compound & symmetry & method & V/N [Å^3/atom] \\
\hline
hexagonal Ba$_3$PBi & #187 & PBE+D3(BJ) & 48.1 \\